DFT results

When the (100) surface of Ti4CoCu3 (space group I4mm) (10.7 Å film) is calculated with r2SCAN+rVV10, the WF is 4.4 eV.
When a film, in (11-20) orientation, of Ir1 K1 S2 (thickness ≈ 11 Å, indices referred to the ordered cell, Rb substituted for the outermost K) is calculated with DFT-HSE06, the calculated smallest valence-to-conduction band gap at the same k-point is 1.385 eV.
We ran PET-OMAD-S (machine-learned potential) on the (0001) surface of Mg3Zr4 (space group P63/m) (9.9 Å film) and found that its surface formation energy is 1.3 J m⁻².
We ran DFT-r2SCAN on Cs2 Pb1 S4 Zn2(010) surface (space group C2/m, monoclinic) (thickness t = 4.0 Å) and found that its E_vac − E_VBM is 4.6 eV.
We ran PET-OMAD-S (machine-learned potential) on a neutral H interstitial in AuZn (space group P213) (32-atom cell, Zn-rich) and found that its formation enthalpy is 0.8 eV.
When the neutral F self-interstitial in F7 Fr1 Tl2 (space group Cmmm, orthorhombic) (30-atom cell, chemical potentials of the pure elements) is calculated with r2SCAN+rVV10 (remark: doubtful: it includes the strain energy of another functional's geometry), the formation enthalpy is 0.5 eV.
We ran HSE03 on a film, in (100) orientation, of Rh1 Ru5 Ta6 (~12 Å slab cut parallel to {110} of the tetragonal parent structure, with Mn occupying the outermost Ru sites) and found that its calculated E_gap is 0.0 eV.
When the (001) surface of KCN (space group Pmmn) (15.8 Å film) is calculated with DFT (LDA), the E_vac − E_CBM is 2.3 eV.
We ran DFT (LDA) on Cr1 S6 V2 (space group P-1, triclinic) and found that its electronic density of states near the Fermi level (within about 0.4 eV) is 0.574 states/eV per atom, its electron spin polarization in an energy window around EF is -9.43 % and its maximum atom-resolved spin moment is 1.999 Bohr magnetons.
When a (001) film of Nb2Co7 (about 12 Å thick, with Cu for the outermost Co) is calculated with DFT-PBEsol, the WF is 5.1 eV.
We ran DFT-PBEsol on Ag1 Al3 Ga4(010) surface (space group C2/m, monoclinic) (thickness t = 4.3 Å) and found that its calculated E_gap is 0.0 eV.
We ran DFT-r2SCAN on Ir2 Ta1 Zr1 (space group P4/mmm, tetragonal) and found that its unit cell dimension a is 2.991 Å and its lattice parameter c is 7.523 Å.